First-principles data

compound, symmetry, case, functional, remark, result
MnIrCoGe, F-43m, -, PBEsol, -, elastic constant C12 207.7 GPa; elastic constant C44 109.5 GPa; largest spin moment on one atom 3.292 μB; Poisson's ratio (Hill average) 0.357; longitudinal speed of sound in a polycrystal 5.197 km/s; transverse speed of sound in a polycrystal 2.448 km/s
inverse Heusler Fe2CoSi, F-43m, -, optPBE-vdW, -, elastic constant C12 181.4 GPa; elastic constant C44 131.3 GPa; largest spin moment on one atom 2.619 μB; Poisson's ratio (Hill average) 0.317; longitudinal speed of sound in a polycrystal 6.701 km/s; transverse speed of sound in a polycrystal 3.466 km/s
LuPt2Ni, "P4/mmm, no. 123", -, BEEF-vdW, -, elastic constant C12 111.7 GPa; elastic constant C13 122.0 GPa; elastic constant C33 227.7 GPa; elastic constant C44 87.42 GPa; largest spin moment on one atom 0.390 μB; Poisson's ratio (Hill average) 0.297
MnAuIn, "I4mm, no. 107", -, PBEsol, -, elastic constant C12 72.00 GPa; elastic constant C13 86.12 GPa; elastic constant C33 114.2 GPa; elastic constant C44 40.48 GPa; largest spin moment on one atom 3.499 μB; orbital moment of the most magnetic element 0.000 μB
NbRuCoTi, "F-43m, no. 216", -, r2SCAN, not the ground state, elastic constant C12 161.5 GPa; elastic constant C44 85.96 GPa; largest spin moment on one atom 1.583 μB; Poisson's ratio (Hill average) 0.332; longitudinal speed of sound in a polycrystal 6.064 km/s; transverse speed of sound in a polycrystal 3.044 km/s
MnNiGa2, "P4/mmm, no. 123", -, PBEsol, -, elastic constant C12 86.47 GPa; elastic constant C13 142.2 GPa; elastic constant C33 188.3 GPa; elastic constant C44 102.5 GPa; largest spin moment on one atom 2.230 μB; magnetocrystalline anisotropy (positive for an easy axis) 0.107 meV/atom
Ni2Au, P-3m1, on the lattice of Rh2Au, PBEsol, -, elastic constant C12 94.28 GPa; elastic constant C13 46.29 GPa; elastic constant C33 96.51 GPa; elastic constant C44 22.20 GPa; largest spin moment on one atom 0.706 μB; Poisson's ratio (Hill average) 0.331
CuFe2Si, "Fm-3m, no. 225", -, BEEF-vdW, -, elastic constant C12 174.8 GPa; elastic constant C44 121.2 GPa; largest spin moment on one atom 1.297 μB; Poisson's ratio (Hill average) 0.357; longitudinal speed of sound in a polycrystal 5.934 km/s; transverse speed of sound in a polycrystal 2.798 km/s